Simulation summary

Rh(CH3)(PF3)2* → Rh(PF3)2* + CH3* on Rh(111) by r2SCAN+rVV10//rev-vdW-DF2 (remark: the same calculation in rev-vdW-DF2 missed its lab check; DFT didn't follow the whole path; the slab's lower magnetic state isn't used) -> transition-state energy relative to the adsorbed reactant 0.23 eV